First-principles data

[CCSD(T)//ωB97X-D3(BJ)] HfCl4⁻ formation from gaseous HfCl4(C2H4) by electron-induced dipolar dissociation with loss of C2H4⁺ (remark: not checked against measurements): thermochemical threshold at 0 K = 9.50 eV
[PBE0-D3(BJ)//ωB97X-D3(BJ)] the gas-phase protolysis TiCl4 + PH3 → Ti(PH2)Cl3 + HCl (remark: the same calculation in ωB97M-V missed its lab check on activation energies): activation enthalpy at 298 K relative to the separated reactants on the singlet surface = 131.5 kJ/mol
[DFT-r2SCAN] AuAl2 [Fm-3m], bromine trapped by the aluminum vacancy, Br adjacent to 4 Au and 6 Al: closest Br-Au contact = 2.78 Å, closest Br-Al contact = 3.13 Å, Br–vacancy distance (vacancy on the nearest ideal Al site) = 0.00 Å
[r2SCAN+rVV10] bixbyite-structured Y2O3 (111) surface without adsorbates, etch step *Y + *OH + HCl(g) → *Y-Cl + H2O(g) (HCl turning OH into H2O; once the site has reacted with 1 HCl), 1.94 nm² surface cell (remark: not checked against measurements): barrier height ΔE‡ above the adsorbed pre-reaction complex = 0.47 eV, transition state energy E_TS referenced to the free reactants = 0.12 eV, activation energy of the reverse reaction starting from the adsorbed products = 1.16 eV, overall activation energy (maximum energy rise from any state to any later state, desorption included) = 0.64 eV
[G0W0@r2SCAN + r2SCAN relaxation energies] Si2CN4 [Aea2], platinum-for-silicon substitution (remark: spin-orbit coupling matters here, and is left out; less sure for a partly filled d or f shell; an unsure finite-size correction; the carriers may be the host's own; a charge may not be stable; the host's gap may be too narrow; not converged with the cell's size; not checked against measurements): ε(-3/-4) − E_v = 6.02 eV
[DFT-r2SCAN] non-crystalline Ga-Zn oxide of metal composition Ga:Zn = 1:2, Zn atom (bonded to 4 O; 3.67 Å from the defect) at an O vacancy (charge 0; the missing O was bonded to 4 Zn; nearest metals Zn at 1.4 Å, Zn at 1.4 Å, Zn at 1.7 Å, Zn at 3.1 Å and Zn at 3.4 Å) (remark: such values missed their lab check; a learned potential made the glass): C_Q(⁶⁷Zn) = 17.8 MHz, η_Q = 0.50
[HISS] β-Ga2O3, oxygen self-interstitial, total magnetic moment 0 μB for q = 0 and 1 μB for q = -1, metastable configuration at q = 0 (remark: a lower electronic state was found; one charge is never the lowest (negative U); one vibration describes it poorly; the host also self-traps holes; such barriers missed their lab check, and real ones can be far lower): ΔE_b for hole capture, q = -1 (classical, from potential energy curves along the configuration coordinate) = 0.39 eV
[rev-vdW-DF2] RuH(PF3)2* → RuH(PF3)* + PF3* on Al/Ru-terminated RuAl(110) (remark: this method puts whole depositions too far uphill; a ligand is bound by another atom than usual): ΔE_r (each adsorbed species calculated separately) = -0.79 eV
[DFT-HSE06] monoclinic HfO2, tantalum–calcium defect pair (Ta_Hf–Ca_Hf), charge -2, spin 1/2, about C1 symmetry, nucleus: Hf with 7 O at 2.05 to 2.24 Å, 3.41 Å from the atom with the most spin (remark: hardly checked against measurements for such a metal; the isotropic part lacks core polarization): ¹⁷⁷Hf principal hyperfine coupling constant (smallest in magnitude) = 18.0 MHz, principal component of A(¹⁷⁷Hf) with the second-largest magnitude = 18.7 MHz, principal component of A(¹⁷⁷Hf) with the largest absolute value = 19.1 MHz
[optB88-vdW//rev-vdW-DF2] Ir(EtCp)(chd) adsorbed on Ir(211) precovered with 7.7 NH per nm², 1.82 nm² cell, chd: 1,3-cyclohexadiene (remark: the same calculation in rev-vdW-DF2 missed its lab check on clean surfaces; an adsorbate's ring lies on the surface, and has nearly left its metal; it binds differently on the clean surface): change in adsorbate binding energy from the clean surface (positive = weakened, negative = strengthened) = 3.01 eV
[DD-RSH-CAM] sphalerite-type CdTe, interstitial molybdenum atom (remark: a lower state may be missing; spin-orbit coupling matters here, and is left out; less sure for a partly filled d or f shell; a charge may not be stable; this method missed its lab check): ε(+3/+2) − E_v = 0.12 eV, E_c − ε(+3/+2) = 1.84 eV
[DFT-HSE06] interstitial Re inside the layer in free-standing monolayer 2H-MoS2 (remark: the same atoms are lower as another defect; such sites, shapes and spins missed their lab check): total spin magnetisation (q = +1) = 0.0 Bohr magnetons, nearest-neighbor Re–Mo distance in charge state +1 = 2.19 Å, Re Bader charge, charge state +1 = 0.75 e, total spin magnetisation (q = 0) = 1 Bohr magnetons, nearest-neighbor Re–S distance in charge state 0 = 2.23 Å, Re Bader charge, charge state 0 = 0.70 e
[DFT-HSE06] MgO [Fm-3m], vacancy–gallium defect pair (V_O–Ga_Mg), most favourable atomic arrangement for each defect charge (remark: not checked against measurements): formation energy change ΔE_form at the VBM for defect charge -1 and a -1.5% hydrostatic change in cell volume = 227 meV, formation energy change ΔE_form at the VBM for defect charge -1 and a +1.5% hydrostatic change in cell volume = -228 meV, ΔE_f at -2% biaxial strain in the (001) plane, lowest-energy defect orientation, q = -1, E_F = E_VBM = 322 meV, ΔE_f at +2% biaxial strain in the (001) plane, lowest-energy defect orientation, q = -1, E_F = E_VBM = -513 meV, change in defect formation energy at -1% strain under uniaxial stress along [110] for charge state -1, most favorable orientation, Fermi level at the VBM = 54 meV, change in defect formation energy at +1% strain under uniaxial stress along [110] for charge state -1, most favorable orientation, Fermi level at the VBM = -163 meV
[LAK on r2SCAN geometries] amorphous In-Ga oxide (In:Ga = 1:1), O atom (bonded to 3 Ga; 2.74 Å from the defect) at interstitial H (charge -1; as H on metal; nearest metals Ga at 1.5 Å, Ga at 2.6 Å, Ga at 2.9 Å, In at 2.9 Å and Ga at 3.0 Å) (remark: such values missed their lab check; a learned potential made the glass; usually not the lowest form at this charge; includes a lasting rearrangement of the glass): C_Q(¹⁷O) = 4.07 MHz
[HSE06 at r2SCAN's lattice] CuAu-I ordered In0.5Ga0.5As, silicon-for-indium substitution, alternate (001) planes of In and Ga, unlike the mostly random real alloy, charge +1, D2d-symmetric: Si–As separation averaged over 4 neighbours of the defect's silicon atom (64-site supercell, single-k-point sampling) = 2.417 Å
[r2SCAN on HSE06 geometries] α-Al2O3, zirconium–silicon defect pair (Zr_Al–Si_Al), charge -1, spin 1/2, about C1 symmetry, nucleus: O with 1 Si at 1.75 Å and 3 Al at 1.87 to 2.13 Å, 3.58 Å from the atom with the most spin (remark: this charge is never the stable one): nuclear quadrupole coupling constant of ¹⁷O = 2.75 MHz, N↑ − N↓ in the atom's Voronoi cell = 0.010 electrons
[optB86b-vdW on r2SCAN geometries] Ta4N5 [I4/m], molybdenum diffusing interstitially (remark: not checked against measurements): 3D migration barrier = 5.08 eV, transition-state solution energy of Mo, highest saddle, vs. elemental bulk Mo = 6.83 eV
[HSE06 ΔSCF on r2SCAN geometries] zinc-blende GaP, sulfur–cadmium defect pair (S_P–Cd_Ga), charge 0, atom: S with 3 Ga at 2.39 Å and 1 Cd at 2.61 Å, part of the defect (remark: such values missed their lab check, which had only other elements; one k-point can split like atoms by about 0.3 eV): S 2p binding energy minus that of sulfur substituting for phosphorus in charge state +1 = -0.55 eV
[PBEsol on r2SCAN geometries] Ru2Al3 [I4/mmm], V on Al's site, the lowest of the inequivalent sites, rich limits set by the pure elements or spontaneous vacancies, ignoring other compounds (remark: not checked against measurements): dissolution energy of V from bulk V (Ru-rich) = -0.64 eV, dissolution energy of V from bulk V (Al-rich) = 0.48 eV
[DFT-r2SCAN] GaAs [F-43m], Ge on Ga's site at the Ga core of the perfect 60° dislocation, Burgers vector 1/2⟨110⟩, line along ⟨110⟩, glide plane (111), core structure: glide set, with a 5/7 ring and a single period, one defect per 16.0 Å of line (remark: not checked against measurements; includes the potential of a charged line, which depends on the cell): (+1/-1) transition level above the bulk valence band maximum for the defect at the dislocation core = 0.27 eV
[r2SCAN+rVV10] bare W(110), band of the S-C stretch of CH2 bonded to C and S (one mode per cell) at the reacting site after the step EtSH → SEt* + H* (EtSH dissociates at a bond to H), 1.1 nm² cell (remark: such values missed their lab check in r2SCAN+rVV10; the product may have lower forms): band position (harmonic approximation) = 603 cm⁻¹, harmonic wavenumber ν̃ of the deuterated analogue (D instead of H) = 575 cm⁻¹
[PBE0-D3(BJ)/SMD//B3LYP-D4] Si-Si bond cleavage in Si(SiH3)F2-SiH3 (a cluster model of silicon) by HF2⁻ in aqueous solution, plus 4 explicit H2O, etchant conc. 1 M, proceeding associatively on a path other than the lowest found (remark: this method missed its lab check; rough, as a constrained structure stands in for a saddle): free energy of activation ΔG_act (25 °C, max. rise from reactants or any prior minimum) = 65.3 kJ/mol
[rev-vdW-DF2] (0001) face of beta-Si3N4 carrying 6.0 NH2 sites and 6.0 NH sites per nm², band of the Si-N stretch of NH2 bonded to Si (mixed with the motion of the slab's own bonds; the lower in wavenumber of 2 such; one mode per cell) at the reacting site after the step N-H* + Hf(NMe2)4 → N-Hf(NMe2)3* + HNMe2, cell area 1.5 nm² (remark: not checked against measurements; the product may have lower forms; less sure, as it couples to atoms that were held): IR intensity per cell from the dynamic dipole normal to the surface = 16 km/mol
[r2SCAN+rVV10] α-cristobalite SiO2(101) with 4.9 single silanols per nm², band of the Si-O stretch of OH bonded to Si (mixed with the motion of the slab's own bonds; the higher in wavenumber of 2 such; 2 modes per cell) at the reacting site after the step O-H* + HfCl4 → O-HfCl3* + HCl, 1.6 nm² cell (remark: such values missed their lab check in r2SCAN+rVV10; the product may have lower forms): intensity-weighted average harmonic wavenumber = 983 cm⁻¹, harmonic wavenumber ν̃ of the deuterated analogue (D instead of H) = 959 cm⁻¹